DFT results

DFT-r2SCAN predicts that Ca4Al3GaO10 [Cm, no. 8] has an electron effective mass of 0.47 m_e.
DFT-r2SCAN gives Ba2Cu2SSe2 [P-1, no. 2] a volume of 24.5 Å³/atom.
SOGGA gives Mg2InBi [Pmmn, no. 59] (remark: doubtful) a density of states within about 0.2 eV of the Fermi level of 0.408 states/eV per atom.
DFT-r2SCAN gives Sc4Hf3ZrN8 [R-3m, no. 166] a density of states within about 0.4 eV of the Fermi level of 0.223 states/eV per atom.